Formula  Symmetry  Case  Method  Remark  Energy gain on moving from the preferred terrace site to the preferred step site (positive if more stable at the step) [eV]  Shift in step-edge energy per unit length for terrace-to-step transfer of hydrogen [meV/Å]  log10 of the step-to-terrace site occupancy ratio (most stable site of each, dilute Boltzmann estimate at 25 °C)  log10 of the step-to-terrace site occupancy ratio (most stable site of each, dilute Boltzmann estimate at 200 °C)  log10 of the step-to-terrace site occupancy ratio (most stable site of each, dilute Boltzmann estimate at 400 °C)
Rh  Fm-3m  H atom adsorption on the (111) surface, unreconstructed, with the B step (close-packed, with a triangular microfacet), on the vicinal (332) surface with terraces 12.3 Å wide, one H per 8.0 Å of step  PBEsol  the same calculation in r2SCAN+rVV10 missed its lab check; the binding is too near zero to tell its sign  0.02  -3  0.4  0.2  0.2